compound, symmetry, case, theory, ρ_res [uOhm cm], residual resistivity per unit defect concentration [μΩ cm per % of sites]
Rh, Fm-3m, "randomly distributed Br_Rh substitutional defects, N_defects/N_sites = 2.9/100, static ions, directional average", r2SCAN + Kubo-Greenwood on PBEsol geometries, 11.9, 4.1